First-principles data

Compound & Symmetry & Functional & Modulus of rigidity [GPa] & Young's modulus of elasticity [GPa] \\
\hline
Ho13Cr5Sb6O42 & P-1 & r²SCAN+U & 107 & 270 \\